First-principles data

## the reaction CH2OH* → HCHO* + H* on Al/Co-terminated CoAl(110)
rev-vdW-DF2 results
remark: not checked against measurements
reaction energy for separately adsorbed reactants and products: -0.96 eV